Simulation summary

r²SCAN+rVV10 predicts that AgC$_2$S$_2$O$_6$F$_6$(001) surface [#2] (outermost layer 2 F, subsurface F) has a surface energy per unit area of 0.08 J/m^2.

r2SCAN predicts that ScSn$_3$(110) surface [#63] (outermost layer Sc, subsurface Sn) has a surface energy per unit area of 0.85 J/m^2.

r2SCAN predicts that Sc$_2$Rh$_5$GaB$_2$(110) surface [#127] (outermost layer half a plane of Ga, subsurface ScRh$_2$) has a surface energy per unit area of 2.14 J/m^2.

r2SCAN predicts that PrCuPb(10$\bar{1}$0) surface [#194] (outermost layer half a plane of Pr, subsurface CuPb) has a surface energy per unit area of 1.19 J/m^2.

r2SCAN predicts that the (11-20) surface of LaF3 [P63cm] (ending in half a plane of F over F) has a surface energy per unit area of 0.64 J/m^2.

r2SCAN gives Al$_2$S$_3$(10$\bar{1}$1) surface [#167] (outermost layer S, subsurface Al, S and Al) a surface energy per unit area of 0.65 J/m^2.

r2SCAN gives CsCl-type TiIr(100) surface (outermost layer half a plane of Ti, subsurface Ir) a surface energy per unit area of 2.35 J/m^2.

r²SCAN+rVV10 gives SrGaAlTe$_4$(210) surface [#125] (outermost layer Te, subsurface Te, Te, SrGaAl and Te) a surface energy per unit area of 0.50 J/m^2.